- SrFe₄O₇ in P3̄1m: r2SCAN+U shear modulus G 37 GPa, tensile modulus 102 GPa
- Ni₂Fe₃AlO₈ in Imma: r2SCAN shear modulus G 78 GPa, tensile modulus 208 GPa
- NaLaV2O6 in Fm-3m: r2SCAN shear modulus G 109 GPa, tensile modulus 278 GPa
- Sr3CaRu2H12 in P-4m2: r2SCAN shear modulus G 36 GPa, tensile modulus 88 GPa
- alpha-SrCr₂O₄: r2SCAN shear modulus G 62 GPa, tensile modulus 162 GPa
- Mn₄Rh₂IrGa in I4̄m2: r2SCAN shear modulus G 73 GPa, tensile modulus 189 GPa
- Rh₂CdZn in Fm3̄m: r2SCAN shear modulus G 56 GPa, tensile modulus 152 GPa
- Sc₃Co₄Pd₂In₂Sn in Immm: r2SCAN shear modulus G 65 GPa, tensile modulus 166 GPa